Computed values

We ran PBE on Al4Sb3As (space group P-43m) (remark: doubtful) and found that its total (electronic + ionic) dielectric constant is 13.4.

We ran PBE on tetragonal O3PbTi (biaxially strained by -1% in the (001) plane) and found that its total (electronic + ionic) dielectric constant is 30.7. As measured, unstrained O3PbTi (perovskite, P4mm) has a static permittivity of 200 (approximate value).